First-principles data

| Compound | Space group | Method | Theoretical direct gap Eg^dir [eV] | Theoretical band gap with SOC [eV] |
|---|---|---|---|---|
| monoclinic Ag2UO2(PO4)2 | C2/m, No. 12 | hybrid DFT (HSE06) | 2.30 | 2.18 |